{"compound": "extra carbon atom in an interstitial position near the SiO₂/SiC(112̄0) boundary (4H polytype)", "system": "4.6 Å into the amorphous SiO2 from interface 2, bonded to 1 O + 1 Si at charge +2, bonded to 1 O + 2 Si at charge -2", "method": "HSE06", "remark": "one site in one model; a metastable level; includes a wider rearrangement of the stack; this method missed its lab check", "vertical (+1 → 0) level relative to the valence band maximum of 4H-SiC [eV]": 1.50, "E(q = 0, geometry of q = +1) − E(q = 0, relaxed geometry) [eV]": 1.19, "configuration-coordinate difference ΔQ between the +1 and 0 charge states [amu^½ Å]": 1.9}